Calculated properties

## LaNiB3O7 (Cmme, No. 67)
r2SCAN+U results
principal component of the electric field gradient at the lanthanum site: -17.0 ×10²¹ V/m²
asymmetry parameter of the electric field gradient at La: 0.92
La quadrupolar coupling magnitude: 84.6 MHz
max. NQR freq. (La): 16.5 MHz
principal component of the electric field gradient at the nickel site: -7.19 ×10²¹ V/m²
asymmetry parameter of the electric field gradient at Ni: 0.01